DFT results

| compound | case | method | W-N WBO (bond to leaving group) | intrinsic atomic orbital (IAO) charge on the W center [e] | IAO partial charge of the leaving nitrogen atom [e] | Wiberg bond order of the W–F bond being formed |
|---|---|---|---|---|---|---|
| first activated complex in the wet etching of the W-N bond of WO₂(OH)-NHWO₂OH, a cluster for the oxidised surface of a W nitride, by HF in water | 3 further explicit waters, etchant at 1 mol/L, a path on which the metal first binds the new group; at this point: W-F forms | ωB97M-V/SMD//B3LYP-D4 | 0.27 | 2.07 | -0.95 | 0.06 |